First-principles data

According to SCAN, rock salt MgSe (biaxially strained by +3% in the (110) plane) has a volume of 21 Å3/atom.